Computed values

formula, case, method, remark, result
polar o-ZrO2 with 6.25% of the cations replaced by Sn, "(111) film at +2% biaxial strain, one quasi-random Zr30Sn2O64 cell, uniform polarization reversal with the polar and spacer layers swapping roles", r2SCAN+rVV10, another path to the same state is lower, V‡ per cation site 36.13 Å^3; theoretical VBM–CBM gap (at the transition state) 4.7 eV
polar orthorhombic (Pca21) HfO2 with Mg on 3.12% of the cation sites and Ta on 6.25% of the cation sites, "stress-free, one quasi-random Hf29Ta2MgO64 cell, uniform polarization reversal with oxygen crossing the cation planes, through Pbcm", r2SCAN+rVV10, -, V‡ per cation site 32.11 Å^3; theoretical VBM–CBM gap (at the transition state) 4.2 eV
wurtzite ZnO doped with 8.33% Be on the cation sites, "(0001) film at -3% biaxial strain, one quasi-random Zn44Be4O48 cell, lowest unconstrained path found for polarization reversal in 48 formula units", r2SCAN+rVV10, -, V‡ per cation site 22.23 Å^3; c/a at the transition state 1.752; theoretical VBM–CBM gap (at the transition state) 1.4 eV
polar orthorhombic (Pca21) ZrO2 with Ba on 3.12% of the cation sites and Mo on 3.12% of the cation sites, "stress-free, one quasi-random Zr30BaMoO64 cell, uniform polarization reversal with the polar and spacer layers swapping roles", r2SCAN+rVV10, -, V‡ per cation site 34.64 Å^3; theoretical VBM–CBM gap (at the transition state) 2.4 eV
"AlN, layered hexagonal, buckling suppressed by constraint, cation-site dopants Mg (16.7%) and Ti (16.7%)", "clamped to the wurtzite phase's (0001) plane at -1% biaxial strain, one quasi-random Al32Mg8Ti8N48 cell", r2SCAN+rVV10, -, volume per cation 19.18 Å^3; lattice constant ratio (c/a) 1.412; mean of the two in-plane normal stresses (positive in tension) -36.6 GPa
polar Pca2₁ phase of Hf0.5Zr0.5O2 doped with C on 1.56% of anion sites and compensated by vacancies on 1.56% of O sites, "stress-free, one quasi-random Hf16Zr16CO62 cell, uniform polarization reversal with the polar and spacer layers swapping roles", r2SCAN+rVV10, -, V‡ per cation site 33.66 Å^3; theoretical VBM–CBM gap (at the transition state) 3.0 eV
wurtzite ZnS doped with 16.7% Mg on the cation sites, "stress-free, one quasi-random Zn40Mg8S48 cell", r2SCAN+rVV10, -, "volume per cation 39.75 Å^3; lattice constant ratio (c/a) 1.637; mean dimensionless internal parameter, u 0.3748"
polar orthorhombic Hf0.5Zr0.5O2 (space group Pca2_1) with 3.12% of the cations replaced by Al and 3.12% by P, "stress-free, one quasi-random Hf15Zr15AlPO64 cell", r2SCAN+rVV10, -, volume per cation 33.59 Å^3; average polar anion displacement relative to the fluorite structure 0.242 Å
polar orthorhombic HfO2 (space group Pca2_1) with 6.25% of the cations replaced by Y and 3.12% by W, "stress-free, one quasi-random Hf29Y2WO64 cell, uniform polarization reversal with oxygen crossing the cation planes, through Pbcm", r2SCAN+rVV10, -, V‡ per cation site 32.60 Å^3; theoretical VBM–CBM gap (at the transition state) 2.9 eV
wurtzite-type AlN with magnesium substituted on 8.33% and titanium on 8.33% of the cation sites, "(0001) film at +3% biaxial strain, one quasi-random Al40Mg4Ti4N48 cell, uniform polarization reversal through the layered hexagonal structure", r2SCAN+rVV10, -, V‡ per cation site 19.41 Å^3; c/a at the transition state 1.316; theoretical VBM–CBM gap (at the transition state) 1.4 eV
polar orthorhombic (Pca21) ZrO2 with La on 6.25% of the cation sites and compensating vacancies on 1.56% of the O sites, "(001) film at -3% biaxial strain, one quasi-random Zr30La2O63 cell, lowest unconstrained path found for polarization reversal in 32 formula units", r2SCAN+rVV10, -, V‡ per cation site 33.21 Å^3; theoretical VBM–CBM gap (at the transition state) 3.9 eV
"Al,Gd-codoped t-Hf0.5Zr0.5O2 (P42/nmc) with 3.12% Al and 3.12% Gd on the cation sublattice and 1.56% of O sites vacant for charge compensation", "stress-free, one quasi-random Hf15Zr15AlGdO63 cell", r2SCAN+rVV10, -, volume per cation 33.39 Å^3
polar orthorhombic (Pca21) Hf0.5Zr0.5O2 with Ba on 6.25% of the cation sites and compensating vacancies on 3.12% of the O sites, "(111) film at -2% biaxial strain, one quasi-random Hf15Zr15Ba2O62 cell, lowest unconstrained path found for polarization reversal in 32 formula units", r2SCAN+rVV10, -, V‡ per cation site 33.69 Å^3; theoretical VBM–CBM gap (at the transition state) 4.4 eV
wurtzite GaN with In on 16.7% of the cation sites, "(0001) film at +2% biaxial strain, one quasi-random Ga40In8N48 cell, lowest unconstrained path found for polarization reversal in 48 formula units", r2SCAN+rVV10, -, V‡ per cation site 24.87 Å^3; c/a at the transition state 1.597; theoretical VBM–CBM gap (at the transition state) 1.5 eV
polar orthorhombic HfO2 (space group Pca2_1) with 12.5% of the cations replaced by Gd and 6.25% of the anions replaced by F, "stress-free, one quasi-random Hf28Gd4O60F4 cell", r2SCAN+rVV10, -, volume per cation 34.17 Å^3; average polar anion displacement relative to the fluorite structure 0.279 Å
polar o-ZrO2 with 12.5% of the cations replaced by Ce, "(111) film at 0% biaxial strain, one quasi-random Zr28Ce4O64 cell, uniform polarization reversal through the tetragonal structure", r2SCAN+rVV10, -, V‡ per cation site 34.82 Å^3; theoretical VBM–CBM gap (at the transition state) 2.5 eV
polar o-Hf0.75Zr0.25O2 with 3.12% of the cations replaced by Ti, "stress-free, one quasi-random Hf23Zr8TiO64 cell", r2SCAN+rVV10, -, volume per cation 33.16 Å^3; average polar anion displacement relative to the fluorite structure 0.285 Å
layered hexagonal (held flat) Al0.67Sc0.33N with As on 2.08% of the anion sites, "stress-free, one quasi-random Al32Sc16N47As cell", r2SCAN+rVV10, -, volume per cation 22.26 Å^3; lattice constant ratio (c/a) 1.265
"Ca-Nb codoped zincblende GaN with 8.33% and 4.17% of the cations replaced, respectively", "stress-free, one quasi-random Ga42Ca4Nb2N48 cell", r2SCAN+rVV10, -, volume per cation 23.80 Å^3
"Zn-Ge codoped zincblende GaN with 25% and 25% of the cations replaced, respectively", "stress-free, one quasi-random Ga24Zn12Ge12N48 cell", r2SCAN+rVV10, -, volume per cation 22.72 Å^3
polar Pca2₁ phase of ZrO2 doped with N on 3.12% of anion sites and compensated by vacancies on 1.56% of O sites, "(001) film at +2% biaxial strain, Zr32O61N2 cell, lowest unconstrained path found for polarization reversal in 32 formula units", r2SCAN+rVV10, -, V‡ per cation site 35.20 Å^3; theoretical VBM–CBM gap (at the transition state) 3.6 eV
"polar orthorhombic (Pca21) HfO2 with La on 12.5% of the cation sites and compensating vacancies on 3.12% of the O sites, with the dopants filling adjacent cation planes in turn, normal to the polar phase's b axis", "stress-free, Hf28La4O62 cell, uniform polarization reversal with oxygen crossing the cation planes, through Pbcm", r2SCAN+rVV10, includes an atom's hop to another site, V‡ per cation site 34.10 Å^3; theoretical VBM–CBM gap (at the transition state) 3.8 eV
polar orthorhombic (Pca21) HfO2 with Y on 6.25% of the cation sites and compensating vacancies on 1.56% of the O sites, "(111) film at +3% biaxial strain, one quasi-random Hf30Y2O63 cell, uniform polarization reversal with oxygen crossing the cation planes, through Pbcm", r2SCAN+rVV10, -, V‡ per cation site 34.05 Å^3; theoretical VBM–CBM gap (at the transition state) 3.9 eV
wurtzite-type Al0.67Sc0.33N with zinc substituted on 2.08% and titanium on 2.08% of the cation sites, "stress-free, one quasi-random Al30Sc16TiZnN48 cell, uniform polarization reversal through the layered hexagonal structure", r2SCAN+rVV10, -, V‡ per cation site 22.15 Å^3; c/a at the transition state 1.297; theoretical VBM–CBM gap (at the transition state) 2.0 eV
Zn-doped antipolar orthorhombic Pbca ZrO2 with 3.12% Zn on the cation sites and 1.56% charge-compensating O vacancies on the O sites, "clamped to the polar phase's (001) plane at -2% biaxial strain, in its own lowest orientation, one quasi-random Zr31ZnO63 cell", r2SCAN+rVV10, -, volume per cation 33.64 Å^3; mean of the two in-plane normal stresses (positive in tension) 0.0 GPa
polar orthorhombic Hf0.5Zr0.5O2 (space group Pca2_1) with 3.12% of the cations replaced by Sc and 1.56% of the anions replaced by F, "stress-free, one quasi-random Zr16Hf15ScO63F cell, uniform polarization reversal through the tetragonal structure", r2SCAN+rVV10, -, V‡ per cation site 33.55 Å^3; theoretical VBM–CBM gap (at the transition state) 4.8 eV
Ho-doped antipolar orthorhombic Pbca Hf0.5Zr0.5O2 with 18.8% Ho on the cation sites and 4.69% charge-compensating O vacancies on the O sites, "stress-free, one quasi-random Hf13Zr13Ho6O61 cell", r2SCAN+rVV10, the antipolar phase is strongly distorted; a more distorted form of the stress-free antipolar phase is lower, volume per cation 34.21 Å^3
"silicon-doped tetragonal-phase Hf0.75Zr0.25O2 (P42/nmc), doping level 3.12% of cation sites", "stress-free, one quasi-random Hf23Zr8SiO64 cell", r2SCAN+rVV10, "the tetragonal cell is distorted, and is tetragonal only on average; the atoms moved further after the cell was relaxed, which leaves some stress", volume per cation 33.04 Å^3
orthorhombic Pca2₁ ZrO2, "(011) film at -3% biaxial strain, uniform polarization reversal with the polar and spacer layers swapping roles", r2SCAN+rVV10, -, V‡ per cation site 33.03 Å^3; theoretical VBM–CBM gap (at the transition state) 4.5 eV